alpha-OSn [P4/nmm], Be replacing Sn (Be_Sn) | r2SCAN+rVV10 | nearest-neighbor Be-O distance (charge state 0): 1.60 Å | Be off-site displacement, q = 0: 1.09 Å
a-Al2O3/a-In3GaZn2O8 interface with a nearby oxygen vacancy, 0.6 Å from interface 2 in a-In3GaZn2O8, coordinated by 1 Al, 1 Ga and 1 In | DFT-HSE06 (remark: one site in one model; one charge is only metastable; the glass itself may hold the carrier; not converged with the cell's size; a lower structure may be missing; this method missed its lab check) | thermodynamic charge-state transition energy (+2/+1) measured from the valence band top of amorphous In3GaZn2O8: 2.98 eV | Ec − E(+2/+1), amorphous In3GaZn2O8: -0.72 eV | thermodynamic charge-state transition energy (+2/+1) measured from the valence band top of amorphous Al2O3: 3.49 eV | Ec − E(+2/+1), amorphous Al2O3: 1.95 eV | thermodynamic charge-state transition energy (+2/0) measured from the valence band top of amorphous In3GaZn2O8: 2.63 eV | Ec − E(+2/0), amorphous In3GaZn2O8: -0.37 eV